Calculations on the aqueous conversion of [Sb(H2SiO4)(OH)2(H2O)]⁻ (seesaw, singlet, ligand bound by 1 O, protonated at O ×2) to [Sb(H2SiO4)(OH)2]⁻ (trigonal pyramidal, singlet, ligand bound by 1 O, protonated at O ×2) (balanced by liquid water; ligand, in any protonation state: silicate) with ωB97M-V/SMD//B3LYP-D4 with no outer waters (remark: not checked against measurements) yield a standard Gibbs free energy change at 25 °C of -0.1 kJ/mol. Calculations on the gas-phase ion-pair formation e⁻ + ZnH(tBu) → ZnH⁻ + tBu⁺ + e⁻ with B2GP-PLYP-D3(BJ)//ωB97X-D3(BJ) (remark: not checked against measurements) yield a thermochemical threshold at 0 K of 8.52 eV. With ωB97M-V//r2SCAN+rVV10, we obtain for the reaction imidazole → N2C3H3* + H* (by N-H scission, opening one of the surface's Si-O bonds) on methylated amorphous SiO₂ with 2.8 Si-CH₃/nm² and 1.4 OH/nm² (model of SiOCH) (simulation cell cross-section 1.45 nm²) (remark: r2SCAN+rVV10 missed its lab check on barriers; a lower path may exist; one patch of a glass that a learned potential made; the slab may have a lower form) an energy barrier with respect to the adsorbed state of 2.62 eV and a transition-state energy relative to the separated reactants of 1.56 eV. With DFT-r2SCAN, we obtain for V_O with 2 added Cl near the a-SiO₂/a-InGaZnO₄ interface (a-InGaZnO₄ side of interface 1, d = 0.8 Å) (remark: one site in one model; a metastable level in HSE06; includes a wider rearrangement of the stack; the same calculation in HSE06 missed its lab check) a Fermi level above the amorphous InGaZnO₄ VBM at which charge states +1 and 0 have equal formation energy of 0.25 eV. Calculations on CO/α-MoO₃(010) (clean surface) (molecularly adsorbed at 0.77 per nm²) with r2SCAN+rVV10 (remark: electrons probably enter the slab's conduction band, so it's sensitive to the cell and method; at best metastable, as a reacted form is lower in r2SCAN+rVV10; a bond of the surface opens) yield a net Bader charge of the adsorbate of 1.29 e and a vacuum energy level shift on adsorption of -0.30 eV. With HSE06 on r2SCAN geometries, we obtain for a Ga atom (bonded to 4 O; 3.27 Å from the defect) at an O vacancy holding two H (charge +2; as one H on metal and a hydroxyl; the missing O was bonded to 2 Ga and 2 Zn; nearest metals Ga at 1.8 Å, Zn at 2.2 Å, Ga at 2.3 Å, Zn at 2.5 Å and Ga at 3.2 Å) in amorphous gallium zinc oxide with an atomic Ga:Zn ratio of 5:1 (remark: such values missed their lab check; a learned potential made the glass) a ⁷¹Ga NMR quadrupolar coupling parameter C_Q of 15.6 MHz. Calculations on a vacancy on the Zn sublattice of wurtzite ZnO (charge state -2, free-carrier scattering neglected, defect concentration 1 × 10²⁰ cm⁻³) with PBEsol (partly with r2SCAN force constants) + T-matrix and Boltzmann transport (remark: the same calculation in r2SCAN missed its lab check on dopants that give free carriers; the defect's scattering is probably a little low; a lower structure may have been missed; this charge state may not be the stable one; rough, as an atom is too loosely held to be harmonic) yield a mean defect scattering rate of 1.5 THz phonons of 37 ns⁻¹, a mean defect scattering rate of 2 THz phonons of 44 ns⁻¹, a mean defect scattering rate of 3 THz phonons of 84 ns⁻¹ and a mean defect scattering rate of 4 THz phonons of 83 ns⁻¹. With HSE06 (partly with r2SCAN force constants) + T-matrix and Boltzmann transport, we obtain for Sb on Al's site in zinc-blende AlP (F-43m) (charge +2, no free-carrier scattering, 1e20 defects/cm³, 300 K, relaxation-time approximation) (remark: the same calculation in r2SCAN missed its lab check on dopants that give free carriers; the defect's scattering is probably a little low) a frequency below which phonons contribute 50% of κL of 3.4 THz and a MFP below which phonons contribute 50% of the lattice thermal conductivity of 69 nm. With ωB97M-V//ωB97X-D3(BJ), we obtain for the reaction HfF₄(PH₃)(g) + e⁻ → HfF₃(PH₃)⁺(g) + F⁻(g) + e⁻ (remark: not checked against measurements) a thermochemical threshold at 0 K of 9.71 eV. With HSE06 on r2SCAN geometries, we obtain for an O atom (bonded to 1 In, 1 Ga and 2 Zn at 1.81 to 2.34 Å) in amorphous mixed oxide of indium, gallium and zinc in the atomic proportions 1:3:6 (defect-free, melt-quenched sample 4) (remark: such values missed their lab check; a learned potential made the glass) a ¹⁷O quadrupole coupling constant (C_Q) of -3.87 MHz. Calculations on CH₃C(CH₃)O on the (111) surface of rhodium with optB88-vdW//rev-vdW-DF2 (remark: the same calculation in rev-vdW-DF2 missed its lab check) yield a ΔE_ads (negative for stable adsorption) of -0.93 eV and an E_f [CH₄(g)/H₂O(g)/H₂(g) reference] of 1.88 eV. Calculations on thermal ALD of Ir on Ir(111) from Ir(acetylacetonate)(CO)₂, followed by H₂ (doses: 10 Pa for 2 s then 100 Pa for 10 s, with 5 s purges, acac: acetylacetonate) with a mean-field microkinetic model on optB88-vdW//rev-vdW-DF2 (worse than guessing on published processes) (remark: this model missed its lab check; the model has no sink for the precursor's carbon, so any that stays limits growth; self-limited growth, with solid C favoured) yield a net per-cycle Ir growth at 200 °C of 1.8 atoms/nm² and a net per-cycle Ir growth at 300 °C of 3.0 atoms/nm².